crystal; space group; system; method; density of states within about 0.4 eV of the Fermi energy [states/eV per atom]
Ga2Ag2Ca; I4/mmm; substitutional Sn on the Ga site (SnGa), 1 in 18; r2SCAN+SOC; 0.460